Computed values

Q: What does r²SCAN give for NbWMoCr in F-43m?
A: The plasma frequency ω$_p$ is 6.52 eV, the √⟨v_F²⟩ is 6.53 ×10⁵ m/s, the ρ·λ is 8.03 ×10⁻¹⁶ Ω m² and the transport spin polarisation is -3 %.

Task: estimate the r²SCAN result for Cu$_3$Sn in I4/mmm.
Answer: plasma frequency ω$_p$ 7.62 eV, √⟨v_F²⟩ 11.1 ×10⁵ m/s, ρ·λ 9.89 ×10⁻¹⁶ Ω m², smallest principal plasma frequency 7.46 eV, maximum plasma frequency 7.70 eV and resistivity scaling figure of merit ρλ for the best axis 9.75 ×10⁻¹⁶ Ω m²

Task: estimate the r²SCAN result for BaScSi in P4/nmm.
Answer: plasma frequency ω$_p$ 2.07 eV, √⟨v_F²⟩ 3.34 ×10⁵ m/s, ρ·λ 39.5 ×10⁻¹⁶ Ω m², smallest principal plasma frequency 2.02 eV, maximum plasma frequency 2.09 eV and resistivity scaling figure of merit ρλ for the best axis 39.5 ×10⁻¹⁶ Ω m²

Task: estimate the r²SCAN result for Y4SiAsS2 in P2/m.
Answer: plasma frequency ω$_p$ 3.88 eV, √⟨v_F²⟩ 7.85 ×10⁵ m/s, ρ·λ 25.7 ×10⁻¹⁶ Ω m², smallest principal plasma frequency 3.85 eV, maximum plasma frequency 3.91 eV and resistivity scaling figure of merit ρλ for the best axis 25.0 ×10⁻¹⁶ Ω m²

Task: estimate the r²SCAN result for Ti$_2$W$_2$Rh in I4/mmm.
Answer: plasma frequency ω$_p$ 3.88 eV, √⟨v_F²⟩ 4.91 ×10⁵ m/s, ρ·λ 17.9 ×10⁻¹⁶ Ω m², smallest principal plasma frequency 2.34 eV, maximum plasma frequency 4.45 eV and resistivity scaling figure of merit ρλ for the best axis 13.3 ×10⁻¹⁶ Ω m²

Q: What does r²SCAN+rVV10 give for BiGe5Te4 in I4/mmm?
A: The plasma frequency ω$_p$ is 3.72 eV, the √⟨v_F²⟩ is 7.38 ×10⁵ m/s, the ρ·λ is 29.9 ×10⁻¹⁶ Ω m², the smallest principal plasma frequency is 3.09 eV, the maximum plasma frequency is 4.00 eV and the resistivity scaling figure of merit ρλ for the best axis is 28.7 ×10⁻¹⁶ Ω m².

Q: What does r²SCAN give for BaSrPd$_4$Ge$_2$ in P-6m2?
A: The plasma frequency ω$_p$ is 5.70 eV, the √⟨v_F²⟩ is 7.34 ×10⁵ m/s, the ρ·λ is 12.1 ×10⁻¹⁶ Ω m², the smallest principal plasma frequency is 0.96 eV, the maximum plasma frequency is 6.95 eV and the resistivity scaling figure of merit ρλ for the best axis is 8.20 ×10⁻¹⁶ Ω m².

Q: What does r²SCAN give for SrGa$_2$H$_2$ in P-3m1?
A: The plasma frequency ω$_p$ is 1.23 eV, the √⟨v_F²⟩ is 5.10 ×10⁵ m/s, the ρ·λ is 180 ×10⁻¹⁶ Ω m², the smallest principal plasma frequency is 1.04 eV, the maximum plasma frequency is 1.31 eV and the resistivity scaling figure of merit ρλ for the best axis is 169 ×10⁻¹⁶ Ω m².